Relaxed structures from a DFT study of an N vacancy near the interface of Si3N4 on GaN(1-100)

They can include metastable forms and reference structures, such as a clean host or a free molecule. Learned potentials proposed many of the starting structures, and made any amorphous part.

A periodic cell (Ga160H36N299Si100, charge -1), relaxed in HSE06:
595
Lattice="12.7344 10.3688 0 -12.7344 10.3688 0 -0.7444 -0.0573 24.4299" pbc="T T T"
H -4.994 9.913 0.008
H 7.738 9.885 0.001
Ga 7.809 12.956 0.448
Ga -1.768 2.432 0.512
N 4.605 4.47 0.549
Ga -8.005 12.826 0.46
Ga -1.761 12.815 0.548
Ga 4.707 12.789 0.453
Ga -4.906 12.982 0.459
N 4.593 14.842 0.527
Ga 1.505 2.52 0.65
N 1.363 4.565 0.628
N -11.282 9.628 0.612
N 1.448 9.614 0.625
N -1.857 4.45 0.72
N -5.006 4.603 0.691
N -1.864 9.682 0.7
N 10.866 9.694 0.685
Ga 1.498 12.894 0.675
N 1.34 14.945 0.716
Ga 4.609 7.685 0.831
N 4.766 9.659 0.849
N -1.832 14.831 0.796
N -4.916 14.969 0.83
Ga -1.861 7.718 0.919
Ga 1.325 7.681 0.878
Ga -8.148 7.751 0.935
N -7.978 9.685 0.87
Ga -1.858 18.097 0.939
Ga 1.316 18.07 0.913
Ga -4.986 7.712 0.965
Ga 7.762 7.698 0.984
N -4.938 9.649 0.99
N 7.801 9.643 0.989
N -0.163 1.923 1.542
Ga 3.022 5.122 1.541
Ga -0.169 10.334 1.524
Ga 12.563 10.338 1.513
N 9.366 12.318 1.536
Ga -0.228 5.132 1.641
Ga -9.676 10.345 1.639
Ga 3.066 10.321 1.632
N -9.615 12.297 1.601
N -3.353 12.313 1.567
N -0.154 12.287 1.572
N 3.129 12.29 1.605
N 6.278 12.348 1.574
N -6.443 12.359 1.593
Ga 2.992 15.508 1.585
Ga -3.41 5.132 1.717
Ga 6.154 5.105 1.671
N 2.966 7.08 1.711
Ga -3.351 10.381 1.743
Ga 9.382 10.377 1.736
Ga -0.238 15.52 1.716
Ga 6.14 15.495 1.678
N -6.598 7.06 1.839
N -0.272 7.089 1.819
N 6.133 7.051 1.822
Ga -6.487 10.43 1.794
Ga 6.245 10.405 1.788
Ga -3.369 15.509 1.807
N 2.947 17.459 1.76
N -3.414 7.069 1.872
N -3.395 17.454 1.905
N -0.274 17.481 1.86
Ga -0.187 2.542 3.421
Ga 3.047 2.564 3.438
N 2.994 4.516 3.429
N -0.186 9.711 3.422
Ga -0.185 12.91 3.445
Ga 3.048 12.923 3.448
Ga 6.202 12.934 3.448
Ga 9.362 12.923 3.435
N 2.999 14.88 3.448
N -0.187 20.094 3.422
N -3.4 4.494 3.53
N -0.209 4.494 3.477
Ga 2.976 7.724 3.532
N -9.738 9.701 3.477
N 3.001 9.693 3.469
Ga -6.524 12.946 3.457
Ga -3.364 12.925 3.457
N -6.576 14.881 3.525
N -0.206 14.864 3.536
N 6.153 14.874 3.504
Ga -3.395 7.748 3.64
Ga -0.223 7.749 3.594
Ga 6.149 7.741 3.6
Ga -6.58 7.753 3.618
N -6.546 9.713 3.59
N -3.356 9.71 3.56
N 6.188 9.71 3.586
N 9.38 9.722 3.56
N -3.377 14.862 3.608
Ga -0.227 18.134 3.629
Ga 2.964 18.107 3.574
Ga 9.344 7.758 3.664
N -1.773 1.931 4.384
N 1.42 1.935 4.365
Ga -1.791 5.139 4.435
Ga 1.4 5.139 4.384
Ga -4.991 5.151 4.448
Ga 4.561 5.151 4.42
Ga -1.747 10.343 4.424
Ga 1.4 10.341 4.375
Ga 4.573 10.343 4.437
Ga -11.337 10.351 4.38
Ga -8.161 10.352 4.44
Ga 10.986 10.352 4.425
N -8.121 12.302 4.411
N -4.947 12.301 4.421
N -1.767 12.291 4.406
N 1.427 12.296 4.376
N 4.616 12.296 4.412
N 7.783 12.301 4.406
Ga 1.403 15.51 4.417
Ga 4.563 15.522 4.429
N -8.184 7.107 4.496
N -4.996 7.102 4.523
N -1.799 7.094 4.518
N 1.387 7.098 4.46
N 4.547 7.106 4.487
N 7.734 7.107 4.527
Ga -4.95 10.354 4.471
Ga 7.781 10.352 4.468
Ga -4.992 15.522 4.469
Ga -1.783 15.513 4.493
N -1.798 17.471 4.55
N 1.382 17.469 4.491
Ga -1.784 2.555 6.248
Ga 1.401 2.561 6.227
N 1.394 4.514 6.242
N -11.348 9.704 6.23
N 1.389 9.7 6.226
Ga 1.403 12.925 6.239
N -4.998 4.513 6.281
N -1.806 4.505 6.277
N 4.565 4.523 6.27
Ga -4.998 7.748 6.335
Ga -1.809 7.736 6.329
Ga 1.383 7.739 6.284
Ga 4.555 7.75 6.307
Ga 7.733 7.748 6.34
Ga -8.179 7.753 6.318
N -8.177 9.71 6.27
N -4.969 9.703 6.287
N -1.769 9.695 6.265
N 4.558 9.708 6.268
N 7.764 9.705 6.286
N 10.965 9.702 6.267
Ga -8.147 12.941 6.257
Ga -4.968 12.937 6.272
Ga -1.781 12.921 6.266
Ga 4.587 12.937 6.259
Ga 7.763 12.934 6.261
N -4.996 14.885 6.305
N -1.799 14.871 6.324
N 1.399 14.879 6.267
N 4.567 14.889 6.272
Ga 1.38 18.112 6.309
Ga -1.81 18.111 6.355
N -0.184 1.92 7.181
Ga -3.407 5.141 7.208
Ga -0.201 5.135 7.181
Ga 2.977 5.154 7.195
N -6.593 7.114 7.242
N -3.411 7.094 7.235
N -0.206 7.091 7.207
N 2.964 7.109 7.215
N 6.138 7.115 7.244
Ga -12.916 10.334 7.189
Ga -9.772 10.349 7.174
Ga -3.368 10.337 7.172
Ga -0.18 10.33 7.187
Ga 2.963 10.345 7.173
Ga 9.364 10.338 7.173
Ga -6.574 10.356 7.164
Ga 6.16 10.353 7.163
N -9.748 12.304 7.181
N -6.565 12.311 7.21
N -3.374 12.291 7.201
N -0.18 12.285 7.196
N 2.99 12.302 7.189
N 6.171 12.309 7.207
N 9.359 12.293 7.186
Ga -6.586 15.528 7.223
Ga -3.409 15.51 7.234
Ga -0.195 15.503 7.211
Ga 2.982 15.522 7.209
Ga 6.152 15.528 7.216
N -0.207 17.461 7.231
N 2.967 17.477 7.227
N -3.415 17.465 7.25
Ga -0.189 2.534 9.041
Ga -3.387 2.551 9.04
N -3.441 4.5 9.048
N -0.209 4.487 9.02
N 2.986 4.533 9.045
Ga -0.238 7.724 9.03
Ga -9.779 7.755 9.048
Ga 2.957 7.754 9.037
N -9.773 9.712 9.009
N -6.581 9.726 8.976
N -3.388 9.681 8.983
N -0.18 9.681 9.025
N 2.962 9.712 9.008
N 6.153 9.724 8.976
N 9.345 9.68 8.985
Ga -9.748 12.952 9.027
Ga 2.986 12.951 9.036
N -0.206 14.854 9.047
N -0.181 20.05 9.027
Ga -3.446 7.726 9.065
Ga -6.6 7.769 9.071
Ga 6.135 7.767 9.074
Ga -3.385 12.921 9.054
Ga -0.187 12.902 9.056
Ga -6.567 12.962 9.065
Ga 6.166 12.96 9.062
N -6.588 14.905 9.065
N -3.44 14.869 9.074
N 2.987 14.9 9.057
N 6.146 14.904 9.055
Ga -3.448 18.093 9.081
Ga -0.239 18.093 9.052
Ga -1.826 5.096 9.93
Ga 1.379 5.133 9.949
N -1.842 7.05 9.925
N 1.354 7.093 9.935
Ga -1.799 10.289 9.911
Ga 7.756 10.349 9.874
Ga 10.935 10.287 9.91
Ga -8.167 10.402 9.868
Ga -4.976 10.352 9.872
Ga 4.568 10.4 9.87
N -1.844 17.415 9.946
N -1.786 1.874 9.958
N 1.421 1.908 9.984
Ga -5.025 5.156 10.032
Ga 4.576 5.175 10.014
N -8.197 7.128 9.983
N -5.038 7.108 10.03
N 4.534 7.128 9.981
N 7.694 7.105 10.043
Ga -11.336 10.322 9.99
Ga 1.399 10.322 9.99
N -1.784 12.244 9.976
N -4.97 12.315 9.999
N 1.423 12.277 9.997
N 7.764 12.313 9.991
N -8.178 12.361 10.004
N 4.558 12.36 10.009
Ga -1.824 15.461 9.958
Ga 1.381 15.5 9.97
Ga 4.579 15.543 10.015
N 1.355 17.461 9.953
Ga -5.027 15.522 10.051
N -4.982 9.687 11.639
N 7.748 9.68 11.64
N -8.129 9.78 11.641
N 4.607 9.779 11.643
N -1.853 4.401 11.731
Ga -1.917 7.647 11.747
Ga 1.287 7.736 11.739
N -1.8 9.588 11.693
N 10.937 9.581 11.691
Ga -1.774 2.458 11.813
Ga 1.453 2.523 11.827
N 1.397 4.468 11.772
Ga -8.26 7.824 11.784
Ga 4.477 7.821 11.782
Ga -1.771 12.824 11.836
Ga 1.451 12.892 11.842
N -1.846 14.766 11.761
N 1.396 14.836 11.793
Ga -1.917 18.006 11.771
Ga 1.285 18.102 11.759
N -5.09 4.549 11.893
N 4.6 4.619 11.883
Ga -5.095 7.765 11.887
Ga 7.641 7.756 11.903
N -11.311 9.691 11.853
N 1.424 9.694 11.851
Ga -8.174 13.041 11.868
Ga -4.943 12.964 11.864
Ga 4.56 13.039 11.876
Ga 7.789 12.964 11.852
N -5.089 14.915 11.915
N 4.601 14.987 11.882
Ga -6.517 10.415 12.541
Ga 6.217 10.41 12.549
N -0.316 6.961 12.607
Ga -3.387 10.147 12.633
Ga 9.348 10.139 12.623
N -6.57 12.336 12.645
N 6.168 12.332 12.647
N -0.316 17.326 12.636
N -0.112 1.852 12.727
Ga -0.251 4.964 12.677
N 2.841 7.1 12.692
Ga -12.973 10.246 12.744
Ga -0.248 15.326 12.717
N 2.844 17.471 12.708
Ga -3.417 4.961 12.772
Ga 2.931 5.165 12.758
N -3.479 6.947 12.753
Ga -0.237 10.247 12.751
Ga -9.608 10.335 12.761
Ga 3.129 10.334 12.765
N -3.364 12.106 12.802
N 9.37 12.101 12.775
N -0.106 12.222 12.756
Ga -3.415 15.321 12.801
Ga 2.935 15.538 12.763
N -3.482 17.302 12.779
N -6.744 7.376 12.93
N 5.986 7.366 12.94
Ga -6.626 5.306 13.043
N -9.705 12.3 12.97
N 3.025 12.298 12.984
Ga 6.103 5.299 13.06
H -6.58 12.51 13.649
H 6.166 12.513 13.651
N -8.914 9.169 14.134
N 3.827 9.159 14.133
H -0.789 9.895 14.142
H -0.765 20.259 14.143
Si -10.084 7.982 14.234
Si 2.648 7.98 14.214
N -3.804 9.202 14.216
N 8.948 9.188 14.205
N -3.485 3.876 14.349
N -0.369 4.045 14.308
Si -0.321 7.425 14.27
Si -7.301 8.564 14.349
Si -0.32 17.775 14.305
Si -0.133 2.388 14.428
N 3.146 4.347 14.409
Si -3.483 7.546 14.431
Si 5.437 8.544 14.357
N -6.385 9.979 14.369
N 6.356 9.957 14.373
N -3.467 14.25 14.386
N -0.356 14.413 14.356
N 3.155 14.722 14.413
Si -3.175 12.562 14.528
Si 9.554 12.559 14.495
Si -0.128 12.756 14.462
Si -3.486 17.9 14.46
N 1.033 8.451 14.586
Si -9.836 13.034 14.642
N 1.033 18.803 14.619
Si 2.892 13.041 14.652
N -1.875 7.519 14.934
N -6.754 15.372 15.012
N 5.997 15.38 14.991
N -1.878 17.86 14.969
N -1.592 1.783 15.099
N -1.586 12.145 15.128
Si 7.862 10.025 15.186
Si -4.885 10.052 15.2
N 1.375 2.126 15.344
N 0.254 6.289 15.39
N 1.378 12.539 15.395
N 0.266 16.64 15.421
H -1.584 0.871 15.537
Si 4.435 4.434 15.543
N -4.351 6.332 15.467
Si 4.457 14.801 15.527
N -4.357 16.686 15.518
H -1.581 11.232 15.565
N -4.175 11.605 15.647
N 8.557 11.587 15.608
N 2.837 7.148 15.672
N -7.191 7.588 15.743
N 2.855 17.519 15.695
Si -3.618 4.682 15.827
Si -0.438 4.837 15.797
N 5.542 7.579 15.766
N -8.494 13.04 15.826
N 4.248 13.034 15.81
H -1.811 7.306 15.921
Si -3.6 15.05 15.872
Si -0.404 15.188 15.862
Si -6.005 6.332 16.03
H -1.816 17.639 15.955
Si 6.709 6.297 16.075
Si 1.234 7.45 16.072
Si 1.25 17.798 16.099
N -2.029 4.886 16.473
N 7.684 9.021 16.544
H -5.459 13.89 16.451
H 7.266 13.898 16.483
N -1.999 15.218 16.527
N -5.091 9.073 16.567
Si -8.558 7.122 16.695
Si 4.148 7.129 16.687
H -6.068 8.833 16.694
H 6.708 8.768 16.668
N -4.524 3.549 16.864
N -10.569 10.427 16.877
N 2.167 10.505 16.886
N -4.54 13.936 16.89
N 4.2 5.392 16.991
N 4.247 15.748 16.988
Si 1.551 1.699 17.072
N 0.551 4.452 17.143
H 1.503 4.787 17.054
Si 1.577 12.152 17.144
H 1.54 15.237 17.123
N 0.604 14.868 17.244
Si 8.593 12.23 17.273
Si -4.135 12.268 17.326
N 0.721 8.047 17.529
Si -8.381 12.634 17.504
Si 4.388 12.628 17.476
H -2.901 9.826 17.625
N 0.755 18.345 17.581
H 9.857 9.755 17.652
Si 0.973 9.741 17.836
N -6.156 6.294 17.883
Si -11.747 9.68 17.858
N -0.752 9.962 17.946
N -0.748 20.255 17.937
N 6.507 6.262 17.954
N 3.757 8.135 18.043
Si 8.472 9.445 17.977
Si -4.278 9.51 17.983
N -8.015 10.992 18.041
N 4.726 10.988 18.034
N 0.13 1.929 18.144
Si -1.963 5.347 18.094
N -8.9 8.104 18.08
Si -9.346 9.844 18.092
Si 3.366 9.872 18.083
N -9.993 12.851 18.081
N 2.812 12.912 18.14
Si -1.921 15.698 18.142
N 5.604 13.669 18.231
Si 5.364 15.475 18.246
N -2.709 2.069 18.26
Si 5.24 5.119 18.321
N -1.878 7.037 18.315
N 7.669 11.021 18.28
N -5.07 11.075 18.339
N 0.202 12.377 18.282
N -2.681 12.493 18.302
N -7.264 13.708 18.347
N -1.891 17.392 18.323
Si -0.704 8.225 18.469
Si -0.694 18.543 18.483
Si 0.223 3.616 18.587
Si -1.303 0.996 18.671
Si -1.277 11.431 18.724
Si 0.337 14.077 18.743
H 2.12 6.307 18.876
H 2.347 16.554 18.872
N -3.476 5.144 18.967
N -4.324 8.104 18.978
N 8.39 8.062 19.008
Si 6.15 10.638 19.023
N -3.442 15.485 18.989
N -1.266 4.175 19.148
Si -6.609 10.727 19.083
N -10.687 9.817 19.224
N 2.025 9.868 19.215
Si 6.784 7.497 19.322
Si -5.932 7.557 19.294
N -1.191 14.591 19.257
Si -2.851 3.497 19.371
Si -3.256 6.854 19.393
Si 3.279 7.068 19.373
N 5.969 9.003 19.397
Si -3.259 17.188 19.417
Si 3.425 17.377 19.418
N -6.733 9.07 19.456
Si -2.807 13.885 19.455
N 4.556 5.92 19.725
N 4.782 16.241 19.711
Si 2.583 2.837 19.783
N 1.333 4.043 19.793
H -5.247 4.373 19.904
Si 5.784 13.141 19.899
Si 2.744 13.27 19.863
N 1.55 14.548 19.928
H -5.263 14.696 19.909
N -0.173 8.386 20.075
H 5.277 8.936 20.138
Si -7.103 13.274 20.063
N -0.169 18.719 20.084
H -7.416 8.984 20.203
N -1.695 10.845 20.382
N 11.059 10.843 20.36
Si -11.272 8.903 20.519
Si 1.45 8.965 20.517
N 5.997 11.546 20.507
N -8.677 13.722 20.537
N 4.305 13.655 20.488
N -6.902 11.62 20.558
N -5.737 14.119 20.597
N 6.943 14.212 20.587
N -9.916 7.834 20.816
N 2.813 7.915 20.806
N -3.306 2.812 20.911
H -0.643 3.295 20.879
N -10.749 12.081 20.896
N -2.792 6.898 21.005
N 6.798 7.182 21.036
N -5.881 7.259 21.017
N 2.142 12.184 21.018
N -3.256 13.212 20.985
H -0.646 13.731 20.977
N -2.778 17.237 21.023
Si 3.907 4.965 21.073
Si 4.799 15.173 21.11
Si 1.712 5.058 21.191
H -2.065 6.205 21.196
Si -0.878 9.52 21.175
H -10.063 11.429 21.246
H -2.071 16.526 21.218
Si -0.867 19.873 21.168
H -5.818 6.296 21.303
H 6.474 6.272 21.351
H 2.859 11.613 21.446
Si 1.767 15.355 21.478
Si -2.113 1.719 21.553
N -0.653 2.579 21.599
Si -2.095 12.096 21.588
N -0.605 12.904 21.561
N -12.046 9.741 21.822
N 0.68 9.785 21.826
Si -4.722 13.608 21.912
Si 8.023 13.601 21.874
N 3.373 15.595 21.877
Si 0.976 2.346 22.108
Si 0.982 12.694 22.163
N 1.256 6.389 22.303
Si -6.854 11.402 22.336
Si 5.893 11.372 22.3
H -1.107 3.945 22.417
Si -2.967 7.831 22.391
N 1.186 16.758 22.378
Si -2.954 18.174 22.402
N 1.374 3.966 22.503
Si 2.633 7.498 22.492
Si 6.937 8.228 22.463
Si -5.801 8.287 22.461
N -1.765 9.053 22.532
H -1.127 14.275 22.496
Si 2.635 17.831 22.511
N -1.769 19.423 22.52
N 8.512 9.013 22.639
N -4.22 9.041 22.666
N -6.99 9.6 22.695
N 5.755 9.586 22.692
N 1.253 14.287 22.68
N 5.604 15.229 22.68
N -4.25 4.597 22.845
N -1.199 4.884 22.84
N -5.562 12.413 22.938
N 7.12 12.473 22.904
N -4.212 14.925 22.933
N -6.976 15.003 22.915
N -1.235 15.213 22.892
N -10.032 9.194 23.111
N 2.693 9.177 23.136
N -2.548 11.685 23.227
N 10.133 11.684 23.185
Si 0.452 5.17 23.349
Si 4.255 5.183 23.324
N -8.301 11.634 23.341
N 4.431 11.623 23.299
Si -2.889 10.024 23.399
Si 9.827 10.012 23.374
Si -11.501 10.099 23.374
Si 1.22 10.084 23.396
Si 4.098 15.672 23.43
N 1.048 1.418 23.529
Si -5.705 5.335 23.517
N 3.799 6.842 23.548
Si 4.203 9.921 23.541
Si 0.369 15.561 23.451
Si -2.722 5.156 23.551
N -5.821 7.03 23.65
Si -8.539 9.935 23.55
N 1.052 11.761 23.573
Si -2.734 15.511 23.615
Si -5.658 15.665 23.622
N -2.836 6.813 23.725
N -8.971 6.933 23.682
N 6.956 7.014 23.678
N -2.799 17.181 23.751
H 0.112 6.853 24.019
H 0.043 17.185 24.098
